DFT results

| Crystal | Space group | System | Functional | Remark | Result |
|---|---|---|---|---|---|
| nickel indium sulfide | C2/m | - | r2SCAN+rVV10 | - | calculated VBM–CBM gap 0.90 eV |
| indium(I) sulfide | Cmcm | -4.5% (001) biaxial strain | DFT-r2SCAN | - | lowest zone-center optical phonon frequency (negative if imaginary) -64.76 cm⁻¹ |
| Al2B2GaN5 | Imm2 | - | DFT-r2SCAN | - | hole effective mass mh* harmonically averaged over directions 0.939 mₑ |
| AlGa5N4P2 | P3m1 | - | DFT-HSE06 | - | calculated VBM–CBM gap 0.00 eV |
| Cd3MgS3Se | R3m | - | DFT-HSE06 | - | calculated VBM–CBM gap 2.42 eV |
| Hg2ZnSSe2 | Imm2 | - | HLE16 | - | effective mass of electrons 0.10 mₑ |
| Ba3Sn8Sr | Pmn21 | - | DFT-r2SCAN | - | atomic volume 36.2 Å³ per atom |
| AgGaHg2S4 | I-42m | +1% (001) biaxial strain | DFT (LDA) | doubtful: the gap is so narrow that the bands may be crossed or inverted | calculated VBM–CBM gap 0.03 eV |